Calculated properties

Formula & Space group & Method & Magnetization M [μ_B/atom] \\
\hline
RbHTeO$_3$ & Pc & r2SCAN & 0.00 \\